ZrCl4 adsorbed on a full inhibitor layer of butanethiol (bound by BuSH → C4H9S* + ½ H2; 6.1 per nm²) on bare (110) face of tungsten (surface cell area 1.48 nm²) was studied in rev-vdW-DF2//r²SCAN+rVV10 (remark: not checked against measurements), where its molecular ΔE_ads (negative for binding) equals -0.36 eV.